Formula, Symmetry, Functional, Result
orthorhombic NbVNi, Imma, r²SCAN, mean net atomic charge of Nb from Bader analysis 0.66 e; mean net atomic charge of V from Bader analysis 0.37 e; mean net atomic charge of Ni from Bader analysis -1.03 e
monoclinic Mg5Zn2Ga5, C2/m, r²SCAN, mean net atomic charge of Mg from Bader analysis 1.53 e; mean net atomic charge of Zn from Bader analysis -0.74 e; mean net atomic charge of Ga from Bader analysis -1.24 e
monoclinic Sr2Ti6O11N2, Cm, r²SCAN, mean net atomic charge of Sr from Bader analysis 1.67 e; mean net atomic charge of Ti from Bader analysis 2.26 e; mean net atomic charge of O from Bader analysis -1.26 e; mean net atomic charge of N from Bader analysis -1.51 e
CaIrZnSi2, I-4m2, r²SCAN, mean net atomic charge of Ca from Bader analysis 1.39 e; mean net atomic charge of Ir from Bader analysis -1.61 e; mean net atomic charge of Zn from Bader analysis 0.20 e; mean net atomic charge of Si from Bader analysis 0.01 e
orthorhombic SrAu4Si2, Cmmm, r²SCAN, mean net atomic charge of Sr from Bader analysis 1.44 e; mean net atomic charge of Au from Bader analysis -0.60 e; mean net atomic charge of Si from Bader analysis 0.47 e
monoclinic Ca2Ta2O7, P2_1, r²SCAN, mean net atomic charge of Ca from Bader analysis 1.63 e; mean net atomic charge of Ta from Bader analysis 2.99 e; mean net atomic charge of O from Bader analysis -1.32 e
cubic Ga2O3, Ia-3, r²SCAN, mean net atomic charge of Ga from Bader analysis 2.00 e; mean net atomic charge of O from Bader analysis -1.33 e
cubic Rb2AgFeF6, Fm-3m, r²SCAN+U, mean net atomic charge of Rb from Bader analysis 0.91 e; mean net atomic charge of Ag from Bader analysis 0.81 e; mean net atomic charge of Fe from Bader analysis 2.11 e; mean net atomic charge of F from Bader analysis -0.79 e
CaSc4Pt5, P4/mmm, r²SCAN, mean net atomic charge of Ca from Bader analysis 1.37 e; mean net atomic charge of Sc from Bader analysis 1.68 e; mean net atomic charge of Pt from Bader analysis -1.62 e
orthorhombic Zr3TiGa2, Cmmm, r²SCAN, mean net atomic charge of Zr from Bader analysis 0.82 e; mean net atomic charge of Ti from Bader analysis 0.54 e; mean net atomic charge of Ga from Bader analysis -1.50 e
tetragonal Ni6GaSn, P4/mmm, r²SCAN, mean net atomic charge of Ni from Bader analysis -0.17 e; mean net atomic charge of Ga from Bader analysis 0.45 e; mean net atomic charge of Sn from Bader analysis 0.58 e
monoclinic HfSbSe4, C2/m, r²SCAN+rVV10, mean net atomic charge of Hf from Bader analysis 2.08 e; mean net atomic charge of Sb from Bader analysis 1.15 e; mean net atomic charge of Se from Bader analysis -0.81 e
tetragonal YRhPt2, P4/mmm, r²SCAN, mean net atomic charge of Y from Bader analysis 1.75 e; mean net atomic charge of Rh from Bader analysis -0.33 e; mean net atomic charge of Pt from Bader analysis -0.71 e
tetragonal Mn3Ni9Ga4, P4/mmm, r²SCAN, mean net atomic charge of Mn from Bader analysis 0.64 e; mean net atomic charge of Ni from Bader analysis -0.32 e; mean net atomic charge of Ga from Bader analysis 0.23 e
monoclinic Sc6Ge2PS3, C2/m, r²SCAN, mean net atomic charge of Sc from Bader analysis 1.65 e; mean net atomic charge of Ge from Bader analysis -1.81 e; mean net atomic charge of P from Bader analysis -1.83 e; mean net atomic charge of S from Bader analysis -1.49 e
tetragonal Co2Pd, I4/mmm, r²SCAN, mean net atomic charge of Co from Bader analysis 0.18 e; mean net atomic charge of Pd from Bader analysis -0.36 e
V3OF11, P1, r²SCAN+U+rVV10, mean net atomic charge of V from Bader analysis 2.45 e; mean net atomic charge of O from Bader analysis -0.68 e; mean net atomic charge of F from Bader analysis -0.61 e
rhombohedral MgNiTi2O6, R3, r²SCAN+U, mean net atomic charge of Mg from Bader analysis 1.77 e; mean net atomic charge of Ni from Bader analysis 1.36 e; mean net atomic charge of Ti from Bader analysis 2.35 e; mean net atomic charge of O from Bader analysis -1.31 e
rhombohedral Cs4SrMg3F12, R-3m, r²SCAN, mean net atomic charge of Cs from Bader analysis 0.92 e; mean net atomic charge of Sr from Bader analysis 1.71 e; mean net atomic charge of Mg from Bader analysis 1.78 e; mean net atomic charge of F from Bader analysis -0.89 e
monoclinic Pd3Cu6Au, P2_1/m, r²SCAN, mean net atomic charge of Pd from Bader analysis -0.30 e; mean net atomic charge of Cu from Bader analysis 0.22 e; mean net atomic charge of Au from Bader analysis -0.44 e
orthorhombic Eu2InSbO7, Imma, r²SCAN, mean net atomic charge of Eu from Bader analysis 2.10 e; mean net atomic charge of In from Bader analysis 1.99 e; mean net atomic charge of Sb from Bader analysis 3.07 e; mean net atomic charge of O from Bader analysis -1.32 e
tetragonal Ba2Au3Sn4Sb, P-4m2, r²SCAN, mean net atomic charge of Ba from Bader analysis 1.31 e; mean net atomic charge of Au from Bader analysis -1.03 e; mean net atomic charge of Sn from Bader analysis 0.23 e; mean net atomic charge of Sb from Bader analysis -0.46 e
CaSnO3, Pnma, r²SCAN, mean net atomic charge of Ca from Bader analysis 1.60 e; mean net atomic charge of Sn from Bader analysis 2.57 e; mean net atomic charge of O from Bader analysis -1.39 e
triclinic K2MgWO2(PO4)2, P1, r²SCAN, mean net atomic charge of K from Bader analysis 0.89 e; mean net atomic charge of Mg from Bader analysis 1.78 e; mean net atomic charge of W from Bader analysis 3.15 e; mean net atomic charge of P from Bader analysis 3.87 e; mean net atomic charge of O from Bader analysis -1.45 e